Calculated properties

InGaZnO₄ (amorphous), Ga atom (bonded to 4 O; 3.96 Å from the defect) at interstitial H (charge -1; as H on metal; nearest metals In at 1.9 Å, In at 2.2 Å, Ga at 2.6 Å, Ga at 2.6 Å and Zn at 2.8 Å) | HSE06 on r²SCAN geometries (remark: such values missed their lab check; a learned potential made the glass; usually not the lowest form at this charge) | C_Q(⁷¹Ga) 20.0 MHz